First-principles data

At the hybrid DFT (HSE06) level, an O vacancy with added H near the interface of SiO$_{2}$ on Si$_{0.75}$Ge$_{0.25}$(001) strained to Si (a-SiO$_{2}$ side of interface 1, d = 0.4 Å) (remark: one site in one model; not checked against measurements) shows an energy gained by binding H, relative to interstitial H 5.4 Å into a-SiO$_{2}$, for E$_{F}$ at the Si$_{0.75}$Ge$_{0.25}$ valence-band edge of 0.96 eV.